First-principles data

Task: estimate the r2SCAN + spin-orbit coupling result for NiGa5 (I4/mcm, tetragonal) (r2SCAN structure).
Answer: ballistic conductance per unit area across the (001) plane 0.547 ×10¹⁵ S/m², ballistic conductance per unit area across the (100) plane 0.302 ×10¹⁵ S/m², ballistic conductance per unit area across the (110) plane 0.281 ×10¹⁵ S/m², ballistic conductance per unit area across the (101) plane 0.413 ×10¹⁵ S/m² and ballistic conductance per unit area across the (111) plane 0.375 ×10¹⁵ S/m²

Q: What does HSE06 give for Zr2Ni12P7 (P-6, hexagonal) (r2SCAN structure)?
A: The ballistic conductance per unit area across the (0001) plane is 0.273 ×10¹⁵ S/m², the ballistic conductance per unit area across the (10-10) plane is 0.149 ×10¹⁵ S/m², the ballistic conductance per unit area across the (11-20) plane is 0.148 ×10¹⁵ S/m² and the ballistic conductance per unit area across the (10-11) plane is 0.260 ×10¹⁵ S/m².

Task: estimate the HSE06 result for LiIn (Fd-3m) (r2SCAN structure) (remark: the lattice has imaginary phonons at 295 K in one or more functionals).
Answer: ballistic conductance per unit area across the (001) plane 0.163 ×10¹⁵ S/m², ballistic conductance per unit area across the (110) plane 0.163 ×10¹⁵ S/m² and ballistic conductance per unit area across the (111) plane 0.160 ×10¹⁵ S/m²

Task: estimate the LAK result for CaZn2 (P6_3/mmc, hexagonal) (r2SCAN structure).
Answer: ballistic conductance per unit area across the (0001) plane 0.463 ×10¹⁵ S/m², ballistic conductance per unit area across the (10-10) plane 0.455 ×10¹⁵ S/m², ballistic conductance per unit area across the (11-20) plane 0.481 ×10¹⁵ S/m² and ballistic conductance per unit area across the (10-11) plane 0.495 ×10¹⁵ S/m²